| crystal | space group | system | method | result | experimental value |
|---|---|---|---|---|---|
| InAlGa2S6 | Cm | (010) surface, 5.5 Å film | PBEsol | CBM depth below vacuum 4.35 eV | - |
| Co (111) | Fm-3m | 8.0 Å thick film | WC | WF 3.97 eV | Co (fcc, Fm-3m): work function 5 eV |